clean InP(110), recoil ejection of In from the surface, single trajectory, In bonded to 3 P atoms of the slab and 0.64 Å lower than the highest atom, given 6.812 eV of kinetic energy along the outward normal, 1.47 nm² supercell, T = 0 K | r²SCAN molecular dynamics | magnetic moment within the In's atomic spheres (at 139.29 fs) 0.00 μB | magnetic moment within the In's atomic spheres (at 168.51 fs) 0.00 μB | magnetic moment within the In's atomic spheres (at 197.73 fs) 0.00 μB | magnetic moment within the In's atomic spheres (at 235.29 fs) 0.10 μB